Computed values

Within HSE06, a Si atom (bonded to 4 O at 1.61 to 1.63 Å; 1.4 Å into the amorphous SiO2 from the interface) in a stack of SiO2/Si(111) (model 2) (remark: one small model of the interface) is found to have a q_Si (IAO, ground state) of 1.81 e.